Computed values

Formula & Space group & System & Theory & Largest displacement magnitude among host-lattice atoms [Å] \\
\hline
infinite-layer CaCuO$_{2}$ & - & neutral oxygen vacancy (VO), 32-atom simulation cell & PBEsol & 0.133 \\
Sr$_{2}$Zr$_{7}$O$_{16}$ & R$\bar{3}$ & neutral hydrogen at an interstitial site (H$_{\mathrm{i}}$), 25-atom simulation cell & PBEsol & 0.231 \\
Pb2HfZrO6 & R3m & neutral H interstitial, 30-atom cell & PBEsol & 0.209 \\
moissanite-6H (silicon carbide) & - & neutral oxygen at an interstitial site (O$_{\mathrm{i}}$), 48-atom simulation cell & PBEsol & 0.470 \\
In$_{3}$GaAs$_{2}$Sb$_{2}$ & Pm & neutral indium self-interstitial (In$_{\mathrm{i}}$), 32-atom simulation cell & PBEsol & 1.576 \\
C11b tungsten disilicide & - & neutral oxygen at an interstitial site (O$_{\mathrm{i}}$), 27-atom simulation cell & PBE & 0.262 \\
In$_{3}$AsSb$_{2}$ & P$\bar{3}$m1 & neutral hydrogen at an interstitial site (H$_{\mathrm{i}}$), 24-atom simulation cell & PBEsol & 0.587 \\
matlockite-type BaFI & P4/nmm & neutral I interstitial, 24-atom cell & PBEsol & 1.475 \\
Pd2Si & I4/mmm & neutral Si interstitial, under +1.5% of biaxial strain in the (001) plane, 24-atom cell & PBEsol & 0.059 \\
Al$_{5}$N$_{2}$PAs$_{2}$ & R3m & neutral aluminum vacancy (VAl) (site 4 of 5), 30-atom simulation cell & PBE & 0.387 \\
Hf$_{4}$SnGeSi$_{2}$O$_{16}$ & P$\bar{4}$m2 & neutral oxygen self-interstitial (O$_{\mathrm{i}}$), 24-atom simulation cell & PBEsol & 0.771 \\
A15 niobium-germanium & Pm$\bar{3}$n & neutral hydrogen at an interstitial site (H$_{\mathrm{i}}$), 32-atom simulation cell & PBE & 0.075 \\
TaNbS$_{2}$F$_{4}$ & P4/mmm & neutral tantalum self-interstitial (Ta$_{\mathrm{i}}$), 32-atom simulation cell & PBEsol & 0.671 \\
InGaAlSb$_{3}$ & Cm & neutral copper at an interstitial site (Cu$_{\mathrm{i}}$), 36-atom simulation cell & PBEsol & 0.181 \\
AlB2-type tantalum diboride & P6/mmm & neutral oxygen at an interstitial site (O$_{\mathrm{i}}$), 24-atom simulation cell & r2SCAN & 0.267 \\
Ca$_{3}$SnSe$_{4}$ & Pmmm & neutral fluorine at an interstitial site (F$_{\mathrm{i}}$), 32-atom simulation cell & r2SCAN & 0.364 \\
In$_{5}$P$_{3}$AsSb & Cm & neutral indium self-interstitial (In$_{\mathrm{i}}$), 30-atom simulation cell & PBE & 0.291 \\
SrAuSi$_{3}$ & I4mm & neutral nitrogen at an interstitial site (N$_{\mathrm{i}}$), biaxial ε$_{∥}$ = +0.75%, (001) plane in the ordered lattice's basis, cell size 25 atoms & PBEsol & 0.413 \\
gray antimony (Sb) & - & neutral boron at an interstitial site (B$_{\mathrm{i}}$), 32-atom simulation cell & PBE & 0.725 \\
ilmenite zinc metastannate & - & neutral oxygen self-interstitial (O$_{\mathrm{i}}$), 40-atom simulation cell & PBE & 0.712 \\
C15 HfZn2 & Fd-3m & neutral H interstitial, 24-atom cell & PBE & 0.106 \\
GeSi11 & P3m1 & neutral Ge interstitial, 36-atom cell & PBE & 1.451 \\
Cd$_{4}$Hg$_{2}$SSe$_{5}$ & Cm & neutral sulfur self-interstitial (S$_{\mathrm{i}}$), 36-atom simulation cell & r2SCAN & 1.250 \\
HfTaC$_{2}$ & R$\bar{3}$m & neutral hydrogen at an interstitial site (H$_{\mathrm{i}}$), 28-atom simulation cell & PBEsol & 0.084 \\
cubic barium zirconate & - & neutral zirconium self-interstitial (Zr$_{\mathrm{i}}$), 40-atom simulation cell & PBEsol & 0.518 \\
Mg$_{2}$SnSiN$_{4}$ & I$\bar{4}$ & neutral nitrogen vacancy (VN), 32-atom simulation cell & PBEsol & 0.196 \\
Ge$_{3}$Sn & P$\bar{4}$m2 & neutral lithium at an interstitial site (Li$_{\mathrm{i}}$), 32-atom simulation cell & PBEsol & 0.055 \\
Zr$_{2}$InC MAX phase & P6$_{3}$/mmc & neutral carbon self-interstitial (C$_{\mathrm{i}}$), 32-atom simulation cell & PBEsol & 0.186 \\
RhIrO$_{4}$ & Cmmm & neutral oxygen self-interstitial (O$_{\mathrm{i}}$), 24-atom simulation cell & PBEsol & 0.672 \\
Sc$_{4}$AlN$_{5}$ & C2/m & neutral nitrogen self-interstitial (N$_{\mathrm{i}}$), 30-atom simulation cell & PBEsol & 0.854 \\
2H-tungsten disulfide & P6$_{3}$/mmc & neutral hydrogen at an interstitial site (H$_{\mathrm{i}}$), 24-atom simulation cell & r²SCAN+D3(BJ) & 0.086 \\
SbAlSe$_{3}$ & P3m1 & neutral aluminum self-interstitial (Al$_{\mathrm{i}}$), 35-atom simulation cell & PBE+D3(BJ) & 1.778 \\